DFT results

Calculations on an YNi2(111)/tetragonal GeO2(101) stack with r²SCAN+rVV10 (remark: this method failed a lab check: work of separation) yield a work of separation (WoS) of 4.55 J/m2.